DFT results

[DFT (PBEsol)] hydrogen-terminated silicon (110) with one hydrogen atom on every surface atom, band of the rock of CH3 bonded to Si (the highest in wavenumber of 3 such; 3 modes per cell) at the reacting site after the step Si-H* + SiMe3(NMe2) → Si-SiMe3* + HNMe2, 1.3 nm² cell (remark: not checked against measurements; the product may have lower forms; rough, from few k-points): infrared intensity (per cell, summed over both in-plane directions) = 190 km/mol